- B1 Ca2 Cl1 N2 (Pnma, No. 62): r2SCAN meta-GGA Vzz(B) -3.60 ×10²¹ V/m², electric field gradient asymmetry η at the boron nucleus 0.03, B quadrupolar coupling constant CQ (absolute value) 3.53 MHz, maximum boron nuclear quadrupole resonance (NQR) frequency 1.76 MHz, Vzz(Cl) -1.72 ×10²¹ V/m², electric field gradient asymmetry η at the chlorine nucleus 0.54
- Sr2PdAg3 (Pmm2): r2SCAN meta-GGA real part of the relative permittivity at 633 nm -4.3, imaginary dielectric function ε2(633 nm) 13
- F1 Na3 Se1 (Pm-3m, No. 221): r2SCAN meta-GGA 4p-projected electron count per Se site in the occupied bands 5.3, occupied Se 4p band centre relative to the VBM -0.81 eV, 2p-projected electron count per F site in the occupied bands 5.8, occupied F 2p band centre relative to the VBM -4.97 eV
- Co1 Mg1 O2 (P2₁/m, No. 11): r2SCAN+U elastic tensor component C11 334 GPa, elastic tensor component C12 104 GPa, elastic tensor component C13 106 GPa, elastic tensor component C22 317 GPa, elastic tensor component C23 111 GPa, elastic tensor component C33 318 GPa